DFT results

| Crystal | Space group | Case | measured | Method | Result |
|---|---|---|---|---|---|
| Li2HfO3 | C2/c | compare: structure | - | LDA against the same structure | energy in LDA above the lower structure in its try's report -7 meV per atom |
| cubic Tl3TaS4 | I-43m | - | - | r²SCAN+rVV10 | density 6.84 g/cm³; energy above competing phases -34 meV/atom; cohesive energy 4.25 eV/atom |
| RbOH | R3m | - | - | r²SCAN+rVV10 | magnetic moment 0.00 μB/atom |
| orthorhombic Ni3Sb | - | - | formation enthalpy = -75.3 kJ/mol (δ) | r²SCAN | formation energy -0.10 eV/atom |
| tetragonal BaIr2Ge2 | I4/mmm | - | - | r²SCAN | density 10.38 g/cm³; cohesive energy 5.50 eV/atom; states at Fermi level 0.20 per eV per atom |
| tetragonal AgHg2InSe4 | I-42m | - | - | r²SCAN+rVV10 | magnetic moment 0.00 μB/atom |
| hexagonal Cs3V2Br9 | P6_3/mmc | - | - | r²SCAN+U | calculated least direct gap 1.27 eV |
| tetragonal RbCdClF2 | P4mm | - | - | HSE | calculated band gap 5.01 eV |
| HgI2 | Cmce | - | - | r²SCAN+D4 | magnetic moment 0.00 μB/atom |
| orthorhombic Ca2NiC | Immm | - | - | the learned potential PET-OMat, at its own relaxed structure and not DFT's | volume in a learned potential, at its own relaxed structure 23.05 Å³ per atom; formation energy in a learned potential, at its own relaxed structures -0.069 eV per atom; energy above rivals in a learned potential, at its own relaxed structures 87 meV per atom |
| orthorhombic LuAlSe3 | Pnma | - | - | r²SCAN+rVV10 | formation energy -1.53 eV/atom |
| tetragonal Ti2Cu | I4/mmm | - | - | r²SCAN | bulk modulus 134 GPa |